DFT results

According to r²SCAN, Ru_La^{0} (4-fold site) in cubic La5Ru3Ga2 (I2_13) (vs. pure elements, 40 atoms/cell) (remark: doubtful) has a formation enthalpy of 2.1 eV. According to SevenNet-0 (machine-learned potential), Vac_Cu^{0} in orthorhombic Ru3CuAl4 (Pmmm) (vs. pure elements, 32 atoms/cell) has a formation enthalpy of 0.7 eV. According to HSE, Vac_Ru^{0} (14-fold site) in tetragonal Hf3TaRu4 (P4/mmm) (vs. pure elements, 32 atoms/cell) (remark: doubtful: it includes the strain energy of another functional's geometry) has a formation enthalpy of 2.0 eV. According to r2SCAN+SOC, La_Ba^{0} in tetragonal BaLaBi (I4/mmm) (vs. pure elements, 30 atoms/cell) (remark: doubtful: it includes the strain energy of another functional's geometry) has a formation enthalpy of 0.6 eV. At the rVV10 level, Vac_Te^{0} (site 3 of 3) in orthorhombic ordered Mg0.25Hg0.75Te (Pmn2_1) (vs. pure elements, 32 atoms/cell) (remark: doubtful: it includes the strain energy of another functional's geometry) shows a formation enthalpy of 1.0 eV. According to HSE, Nb_i^{0} in rhombohedral Nb2VWC3 (R3m) (vs. pure elements, 28 atoms/cell) (remark: doubtful: it includes the strain energy of another functional's geometry) has a formation enthalpy of 3.7 eV. At the LDA level, Vac_Y^{0} (18-fold site) in monoclinic Y3Cu9Al2 (C2/m) (vs. pure elements, 28 atoms/cell) (remark: doubtful: it includes the strain energy of another functional's geometry) shows a formation enthalpy of 4.3 eV. At the GGA-PBEsol level, Cu_Sb^{0} in rhombohedral Cs4RbCuSb2 (R-3m) (vs. pure elements, 32 atoms/cell) shows a formation enthalpy of 3.7 eV. At the LDA level, Vac_N^{0} (4-fold site) in monoclinic Li4Sr3Ge2N6 (C2/m) (vs. pure elements, 45 atoms/cell) (remark: doubtful: it includes the strain energy of another functional's geometry) shows a formation enthalpy of 3.6 eV. According to r2SCAN+D3(BJ)+SOC, a neutral Zr vacancy (site 1 of 2) in HfZr2PtTe8 (P3m1) (36-atom cell, from the pure elements) (remark: doubtful: it includes the strain energy of another functional's geometry) has a formation enthalpy of 4.9 eV. According to PET-OMat-S (machine-learned potential), Vac_Ga^{0} in cubic TiPdNiGa (F-43m) (vs. pure elements, 32 atoms/cell) has a formation enthalpy of 2.4 eV. According to HSE, Vac_Te^{0} in a sheet of ZrSeTe (vs. pure elements, 36 atoms/cell) (remark: doubtful: it includes the strain energy of another functional's geometry) has a formation enthalpy of 2.4 eV. According to r2SCAN+D4, Vac_Ga^{0} (site 2 of 3) in monoclinic InGa5AsSb5 (P2) (vs. pure elements, 24 atoms/cell) (remark: doubtful: the k-mesh, or the interpolation on it, may be too coarse) has a formation enthalpy of 2.2 eV. According to r²SCAN, Vac_Te^{0} (site 1 of 4) in triclinic HgZn2SeTe2 (P1) (vs. pure elements, 24 atoms/cell) has a formation enthalpy of 1.7 eV. According to r²SCAN, Vac_Pd^{0} (site 1 of 2) in hexagonal CaYPd6 (P-6m2) (vs. pure elements, 24 atoms/cell) has a formation enthalpy of 1.2 eV. At the PBEsol+D3(BJ) level, Vac_Be^{0} in tetragonal BeZnTe2 (P-4m2) (vs. pure elements, 32 atoms/cell) (remark: doubtful: it includes the strain energy of another functional's geometry) shows a formation enthalpy of 2.1 eV.